{"compound": "hydroxylated m-HfO₂(-111) slab with 2.3 singly coordinated and 2.3 bridge-bonded OH groups per nm² of surface", "system": "Cl atom (bonded to Ta, and to Hf of the surface; Cl-Ta 2.53 Å, Cl-surface Hf 2.89 Å) of intact adsorbed TaCl5, coverage 0.76 per nm²", "method": "r2SCAN+rVV10", "remark": "a bond of the surface opens", "height h above the top non-H atom of the adsorbate-free slab [angstrom]": 0.7}